compound; case; functional; remark; result
gaseous Si2Cl6; name: hexachlorodisilane (HCDS); B2GP-PLYP-D3(BJ)//ωB97X-D3(BJ); -; "vertical ionization energy 10.58 eV; adiabatic ionization energy 9.76 eV"
amorphous SiO2 with 4.1 OH per nm²; "reaction O-H* + MoCl5 → O-MoCl4* + HCl at a full inhibitor layer of 1,2,4-triazole (bound by triazole + OH* → C2H2N3* + H2O; 3.4 per nm²), 1.45 nm² cell"; r2SCAN+rVV10; "one patch of a glass that a learned potential made; the slab has a lower form"; "reacting H-Cl distance at the transition state 1.61 Å; reacting Mo-O distance at the transition state 2.33 Å; reacting O-H distance at the transition state 1.20 Å; reacting Mo-Cl distance at the transition state 3.66 Å"